{"compound": "the aqueous cleavage of the Al-O bond of Al(OH)F(H2O)-OAl(OH)2(H2O) (a cluster model of Al2O3) by acid hydrolysis with H3O⁺", "system": "3 further explicit waters, etchant at 1 mol/L, hydrolysis", "method": "PBE0-D3(BJ)/SMD//B3LYP-D4", "remark": "this method missed its lab check; the metal has fewer neighbors than in many solids, so may react far more easily than its film; the metal may hold too few waters; ωB97M-V's barriers on metals are below measured ones; forms with a further bridge, which can be much lower, were left out", "maximum Gibbs energy rise from the reactants or any minimum to a later transition state at 25 °C [kJ/mol]": 56.3, "log10 k (Eyring, per bond, k in s⁻¹, 25 °C, 1 M etchant)": 2.9}
{"compound": "breaking of the Si-N bond by HF2⁻(aq) in SiN_x modeled as the cluster Si(NH2)(OH)2-N(SiH3)2", "system": "explicit solvation by 3 further H2O, 1 mol dm⁻³ etchant, by an associative mechanism", "method": "ωB97M-V/SMD//B3LYP-D4", "remark": "this method missed its lab check; probably overstates the barrier, as another protonated group would leave first; ωB97M-V's Si-N barriers are far below those from measured etch rates", "maximum Gibbs energy rise from the reactants or any minimum to a later transition state at 25 °C [kJ/mol]": 61.9, "log10 k (Eyring, per bond, k in s⁻¹, 25 °C, 1 M etchant)": 2.0}
{"compound": "aqueous Si-Ge oxidation by CH3CO3H (SiGe cluster model: Si(GeH3)(OH)2-GeH3)", "system": "multistep oxidation in 1 M etchant with 3 extra explicit solvent waters", "method": "r2SCAN-D4/SMD//B3LYP-D4", "remark": "this method missed its lab check; ωB97M-V's barriers for Ge and SiGe are far above those from measured etch rates", "maximum Gibbs energy rise from the reactants or any minimum to a later transition state at 25 °C [kJ/mol]": 55.9, "log10 k (Eyring, per bond, k in s⁻¹, 25 °C, 1 M etchant)": 3.0}
{"compound": "cleavage of the Si–Si bond in the Si cluster model SiH2F-SiH3 by aqueous OH⁻", "system": "extra explicit waters: 3, etchant: 1 M, mechanism: associative, path: alternative to the lowest found", "method": "LC-ωPBE-D3(BJ)/SMD//B3LYP-D4", "remark": "this method missed its lab check; rough, as a constrained structure stands in for a saddle", "maximum Gibbs energy rise from the reactants or any minimum to a later transition state at 25 °C [kJ/mol]": 44.2}
{"compound": "the aqueous cleavage of the Si-O bond of Si(OH)F2-OSiH3 (a cluster model of SiO2) by NH2O⁻", "system": "3 further explicit waters, etchant at 1 mol/L, associative path", "method": "PBE0-D3(BJ)/SMD//B3LYP-D4", "remark": "this method missed its lab check", "maximum Gibbs energy rise from the reactants or any minimum to a later transition state at 25 °C [kJ/mol]": 70.0, "log10 k (Eyring, per bond, k in s⁻¹, 25 °C, 1 M etchant)": 0.5}
{"compound": "Si–C bond scission by water in the low-k SiOCH cluster model SiF3–CH3 under aqueous conditions", "system": "associative reaction in pure water with 4 more waters included explicitly", "method": "ωB97M-V/C-PCM//B3LYP-D4", "remark": "this method missed its lab check", "maximum Gibbs energy rise from the reactants or any minimum to a later transition state at 25 °C [kJ/mol]": 159.7, "log10(k_Eyring/s⁻¹) per bond at 25 °C in pure water": -15.2}
{"compound": "hydrolytic Si–N scission by liquid H2O in a Si(OH)3-NHSiH3 cluster representing silicon nitride", "system": "3 additional explicit water molecules, pure water, associative pathway, not the lowest one found", "method": "PBE0-D3(BJ)/SMD//B3LYP-D4", "remark": "this method missed its lab check; ωB97M-V's Si-N barriers are far below those from measured etch rates", "maximum Gibbs energy rise from the reactants or any minimum to a later transition state at 25 °C [kJ/mol]": 87.0}
{"compound": "aqueous cleavage of the Si-O bond of Si(OPO(OH)2)(OSiH3)2-OSiH3 (a cluster model of SiO2) by H3PO4", "system": "explicit solvation by 3 further H2O, 1 mol dm⁻³ etchant, by an associative mechanism", "method": "ωB97M-V/SMD//B3LYP-D4", "remark": "this method missed its lab check", "maximum Gibbs energy rise from the reactants or any minimum to a later transition state at 25 °C [kJ/mol]": 40.7, "log10 k (Eyring, per bond, k in s⁻¹, 25 °C, 1 M etchant)": 5.7, "common logarithm of the per-bond second-order rate constant k_2 in L mol⁻¹ s⁻¹ (Eyring theory, 25 °C, infinite dilution)": 6.4}